According to a collision-limit estimate on CCSD(T)//PBE0-D3(BJ), the gas-phase reaction GeH2Cl2 → GeH2Cl + Cl (remark: not checked against measurements) has an upper limit of log10 k∞ (k∞ in s⁻¹) at 200 °C of -26.5, an upper limit of log10 k∞ (k∞ in s⁻¹) at 300 °C of -18.9 and an upper limit of log10 k∞ (k∞ in s⁻¹) at 400 °C of -13.5.
According to a collision-limit estimate on PBE0-D3(BJ), the gas-phase reaction InH2(OH) → InH(OH) + H (remark: not checked against measurements) has an upper limit of log10 k∞ (k∞ in s⁻¹) at 200 °C of -14.1, an upper limit of log10 k∞ (k∞ in s⁻¹) at 300 °C of -8.7 and an upper limit of log10 k∞ (k∞ in s⁻¹) at 400 °C of -5.0.
At the a collision-limit estimate on CCSD(T)//PBE0-D3(BJ) level, the gas-phase reaction NHBr2 → NHBr + Br (remark: not checked against measurements) shows an upper limit of log10 k∞ (k∞ in s⁻¹) at 200 °C of -1.2, an upper limit of log10 k∞ (k∞ in s⁻¹) at 300 °C of 1.9 and an upper limit of log10 k∞ (k∞ in s⁻¹) at 400 °C of 4.0.
At the a collision-limit estimate on CCSD(T)//PBE0-D3(BJ) level, the gas-phase reaction AlBr3(PH3) → AlBr3 + PH3 (remark: not checked against measurements) shows an upper limit of log10 k∞ (k∞ in s⁻¹) at 200 °C of 9.2, an upper limit of log10 k∞ (k∞ in s⁻¹) at 300 °C of 10.6 and an upper limit of log10 k∞ (k∞ in s⁻¹) at 400 °C of 11.6.
According to a collision-limit estimate on CCSD(T)//PBE0-D3(BJ), the gas-phase reaction Fe(CO)4(NMe3) → Fe(CO)4 + NMe3 (remark: not checked against measurements; a ground state's spin is unsure; a large T1 diagnostic) has an upper limit of log10 k∞ (k∞ in s⁻¹) at 200 °C of 3.7, an upper limit of log10 k∞ (k∞ in s⁻¹) at 300 °C of 6.6 and an upper limit of log10 k∞ (k∞ in s⁻¹) at 400 °C of 8.7.
At the a collision-limit estimate on PBE0-D3(BJ) level, the gas-phase reaction [PbMe2]2 → 2 PbMe2 (remark: not checked against measurements) shows an upper limit of log10 k∞ (k∞ in s⁻¹) at 200 °C of 11.1, an upper limit of log10 k∞ (k∞ in s⁻¹) at 300 °C of 12.3 and an upper limit of log10 k∞ (k∞ in s⁻¹) at 400 °C of 13.1.
At the a collision-limit estimate on r²SCAN-D4//PBE0-D3(BJ) level, the gas-phase reaction Ga(nBu)Cl2 → GaCl2 + nBu (remark: not checked against measurements) shows an upper limit of log10 k∞ (k∞ in s⁻¹) at 200 °C of -10.6, an upper limit of log10 k∞ (k∞ in s⁻¹) at 300 °C of -5.2 and an upper limit of log10 k∞ (k∞ in s⁻¹) at 400 °C of -1.4.
At the a collision-limit estimate on PBE0-D3(BJ) level, the gas-phase reaction InCl2(acac) → InCl2 + acac (acac: acetylacetonato) (remark: not checked against measurements) shows an upper limit of log10 k∞ (k∞ in s⁻¹) at 200 °C of -17.9, an upper limit of log10 k∞ (k∞ in s⁻¹) at 300 °C of -11.1 and an upper limit of log10 k∞ (k∞ in s⁻¹) at 400 °C of -6.4.
At the a collision-limit estimate on PBE0-D3(BJ) level, the gas-phase reaction Ga(OiPr) → Ga + OiPr (remark: not checked against measurements) shows an upper limit of log10 k∞ (k∞ in s⁻¹) at 200 °C of -26.5, an upper limit of log10 k∞ (k∞ in s⁻¹) at 300 °C of -19.0 and an upper limit of log10 k∞ (k∞ in s⁻¹) at 400 °C of -13.7.
According to a collision-limit estimate on CCSD(T)//PBE0-D3(BJ), the gas-phase reaction Zr(iBu)(OMe)3 → Zr(OMe)3 + iBu (remark: not checked against measurements) has an upper limit of log10 k∞ (k∞ in s⁻¹) at 200 °C of -11.1, an upper limit of log10 k∞ (k∞ in s⁻¹) at 300 °C of -5.6 and an upper limit of log10 k∞ (k∞ in s⁻¹) at 400 °C of -1.7.
According to a collision-limit estimate on CCSD(T)//PBE0-D3(BJ), the gas-phase reaction SiCl2(SMe2) → SiCl2 + Me2S (remark: not checked against measurements) has an upper limit of log10 k∞ (k∞ in s⁻¹) at 200 °C of 10.5, an upper limit of log10 k∞ (k∞ in s⁻¹) at 300 °C of 11.7 and an upper limit of log10 k∞ (k∞ in s⁻¹) at 400 °C of 12.6.
At the a collision-limit estimate on PBE0-D3(BJ) level, the gas-phase reaction [ZnMe(NEtMe)]2 → 2 ZnMe(NEtMe) (remark: not checked against measurements) shows an upper limit of log10 k∞ (k∞ in s⁻¹) at 200 °C of 5.9, an upper limit of log10 k∞ (k∞ in s⁻¹) at 300 °C of 8.3 and an upper limit of log10 k∞ (k∞ in s⁻¹) at 400 °C of 10.0.
According to a collision-limit estimate on ωB97M(2)//PBE0-D3(BJ), the gas-phase reaction AlMeCl2(C2H4) → AlMeCl2 + C2H4 (remark: not checked against measurements) has an upper limit of log10 k∞ (k∞ in s⁻¹) at 200 °C of 12.5.
According to a collision-limit estimate on CCSD(T)//PBE0-D3(BJ), the gas-phase reaction Rh(acac)(C4H6) → Rh(acac) + butadiene (C4H6: butadiene, acac: acetylacetonato) (remark: not checked against measurements; a ground state's spin is unsure) has an upper limit of log10 k∞ (k∞ in s⁻¹) at 200 °C of -16.1, an upper limit of log10 k∞ (k∞ in s⁻¹) at 300 °C of -9.8 and an upper limit of log10 k∞ (k∞ in s⁻¹) at 400 °C of -5.3.
At the a collision-limit estimate on ωB97M-V//PBE0-D3(BJ) level, the gas-phase reaction TeClI → TeCl + I (remark: not checked against measurements; spin-orbit coupling is treated only roughly) shows an upper limit of log10 k∞ (k∞ in s⁻¹) at 200 °C of -0.3, an upper limit of log10 k∞ (k∞ in s⁻¹) at 300 °C of 2.4 and an upper limit of log10 k∞ (k∞ in s⁻¹) at 400 °C of 4.3.
At the a collision-limit estimate on ωB97M-V//PBE0-D3(BJ) level, the gas-phase reaction Zr(OH)3 → Zr(OH)2 + OH (remark: not checked against measurements; spin-contaminated; a ground state's spin is unsure) shows an upper limit of log10 k∞ (k∞ in s⁻¹) at 200 °C of -44.4, an upper limit of log10 k∞ (k∞ in s⁻¹) at 300 °C of -33.8 and an upper limit of log10 k∞ (k∞ in s⁻¹) at 400 °C of -26.4.
At the a collision-limit estimate on r²SCAN-D4//PBE0-D3(BJ) level, the gas-phase reaction CH2Br2 → CH2Br + Br (remark: not checked against measurements) shows an upper limit of log10 k∞ (k∞ in s⁻¹) at 200 °C of -11.1, an upper limit of log10 k∞ (k∞ in s⁻¹) at 300 °C of -6.1 and an upper limit of log10 k∞ (k∞ in s⁻¹) at 400 °C of -2.6.
According to a collision-limit estimate on PBE0-D3(BJ), the gas-phase reaction PdMe2(tmeda) → PdMe2 + tmeda (tmeda: tetramethylethylenediamine) (remark: not checked against measurements) has an upper limit of log10 k∞ (k∞ in s⁻¹) at 200 °C of 1.9, an upper limit of log10 k∞ (k∞ in s⁻¹) at 300 °C of 5.0 and an upper limit of log10 k∞ (k∞ in s⁻¹) at 400 °C of 7.2.
According to a collision-limit estimate on ωB97M(2)//PBE0-D3(BJ), the gas-phase reaction SiH3(NEtMe) → SiH2(NEtMe) + H (remark: not checked against measurements) has an upper limit of log10 k∞ (k∞ in s⁻¹) at 200 °C of -24.6, an upper limit of log10 k∞ (k∞ in s⁻¹) at 300 °C of -17.4 and an upper limit of log10 k∞ (k∞ in s⁻¹) at 400 °C of -12.3.
According to a collision-limit estimate on r²SCAN-D4//PBE0-D3(BJ), the gas-phase reaction Ag(guan) → Ag + guan (guan: N,N'-diisopropyl-2-dimethylamidoguanidinato) (remark: not checked against measurements) has an upper limit of log10 k∞ (k∞ in s⁻¹) at 200 °C of -2.8, an upper limit of log10 k∞ (k∞ in s⁻¹) at 300 °C of 0.6 and an upper limit of log10 k∞ (k∞ in s⁻¹) at 400 °C of 3.0.
According to a collision-limit estimate on ωB97M(2)//PBE0-D3(BJ), the gas-phase reaction MoF2(OH)3 → MoF(OH)3 + F (remark: not checked against measurements) has an upper limit of log10 k∞ (k∞ in s⁻¹) at 200 °C of -31.2, an upper limit of log10 k∞ (k∞ in s⁻¹) at 300 °C of -22.8 and an upper limit of log10 k∞ (k∞ in s⁻¹) at 400 °C of -16.8.
According to a collision-limit estimate on PBE0-D3(BJ), the gas-phase reaction SiMe4 → SiMe3 + Me (remark: not checked against measurements) has an upper limit of log10 k∞ (k∞ in s⁻¹) at 200 °C of -21.9, an upper limit of log10 k∞ (k∞ in s⁻¹) at 300 °C of -14.8 and an upper limit of log10 k∞ (k∞ in s⁻¹) at 400 °C of -9.8.
According to a collision-limit estimate on PBE0-D3(BJ), the gas-phase reaction As(NHMe)3 → As(NHMe)2 + NHMe (remark: not checked against measurements) has an upper limit of log10 k∞ (k∞ in s⁻¹) at 200 °C of -8.8, an upper limit of log10 k∞ (k∞ in s⁻¹) at 300 °C of -3.9 and an upper limit of log10 k∞ (k∞ in s⁻¹) at 400 °C of -0.4.
According to a collision-limit estimate on CCSD(T)//PBE0-D3(BJ), the gas-phase reaction GeCl3(OMe) → GeCl3 + OMe (remark: not checked against measurements) has an upper limit of log10 k∞ (k∞ in s⁻¹) at 200 °C of -22.0, an upper limit of log10 k∞ (k∞ in s⁻¹) at 300 °C of -14.9 and an upper limit of log10 k∞ (k∞ in s⁻¹) at 400 °C of -9.9.
According to a collision-limit estimate on ωB97M(2)//PBE0-D3(BJ), the gas-phase reaction Al(NMe2)(OiPr)2 → Al(NMe2)(OiPr) + OiPr (remark: not checked against measurements) has an upper limit of log10 k∞ (k∞ in s⁻¹) at 200 °C of -33.3, an upper limit of log10 k∞ (k∞ in s⁻¹) at 300 °C of -23.9 and an upper limit of log10 k∞ (k∞ in s⁻¹) at 400 °C of -17.3.
According to a collision-limit estimate on ωB97M-V//PBE0-D3(BJ), the gas-phase reaction SiBr(OMe)3 → SiBr(OMe)2 + OMe (remark: not checked against measurements) has an upper limit of log10 k∞ (k∞ in s⁻¹) at 200 °C of -36.0, an upper limit of log10 k∞ (k∞ in s⁻¹) at 300 °C of -26.3 and an upper limit of log10 k∞ (k∞ in s⁻¹) at 400 °C of -19.5.
At the a collision-limit estimate on ωB97M(2)//PBE0-D3(BJ) level, the gas-phase reaction InF3(NH2Me) → InF3 + MeNH2 (remark: not checked against measurements) shows an upper limit of log10 k∞ (k∞ in s⁻¹) at 200 °C of 0.4, an upper limit of log10 k∞ (k∞ in s⁻¹) at 300 °C of 3.4 and an upper limit of log10 k∞ (k∞ in s⁻¹) at 400 °C of 5.5.
At the a collision-limit estimate on CCSD(T)//PBE0-D3(BJ) level, the gas-phase reaction Si(NHiPr)(OMe)3 → Si(OMe)3 + NHiPr (remark: not checked against measurements) shows an upper limit of log10 k∞ (k∞ in s⁻¹) at 200 °C of -30.6, an upper limit of log10 k∞ (k∞ in s⁻¹) at 300 °C of -21.7 and an upper limit of log10 k∞ (k∞ in s⁻¹) at 400 °C of -15.4.
According to a collision-limit estimate on ωB97M-V//PBE0-D3(BJ), the gas-phase reaction CCl4 → CCl3 + Cl (remark: not checked against measurements) has an upper limit of log10 k∞ (k∞ in s⁻¹) at 200 °C of -13.6, an upper limit of log10 k∞ (k∞ in s⁻¹) at 300 °C of -8.1 and an upper limit of log10 k∞ (k∞ in s⁻¹) at 400 °C of -4.2.
According to a collision-limit estimate on CCSD(T)//PBE0-D3(BJ), the gas-phase reaction Hf(NH2)3(NMe2) → Hf(NH2)3 + NMe2 (remark: not checked against measurements; a structure keeps a stray imaginary mode) has an upper limit of log10 k∞ (k∞ in s⁻¹) at 200 °C of -24.2, an upper limit of log10 k∞ (k∞ in s⁻¹) at 300 °C of -16.7 and an upper limit of log10 k∞ (k∞ in s⁻¹) at 400 °C of -11.4.
According to a collision-limit estimate on ωB97M(2)//PBE0-D3(BJ), the gas-phase reaction ScCl3(PH3) → ScCl3 + PH3 (remark: not checked against measurements) has an upper limit of log10 k∞ (k∞ in s⁻¹) at 200 °C of 6.9, an upper limit of log10 k∞ (k∞ in s⁻¹) at 300 °C of 8.7 and an upper limit of log10 k∞ (k∞ in s⁻¹) at 400 °C of 9.9.
According to a collision-limit estimate on r²SCAN-D4//PBE0-D3(BJ), the gas-phase reaction TeMe(iPr) → TeMe + iPr (remark: not checked against measurements; spin-orbit coupling is treated only roughly) has an upper limit of log10 k∞ (k∞ in s⁻¹) at 200 °C of -0.9, an upper limit of log10 k∞ (k∞ in s⁻¹) at 300 °C of 2.5 and an upper limit of log10 k∞ (k∞ in s⁻¹) at 400 °C of 4.9.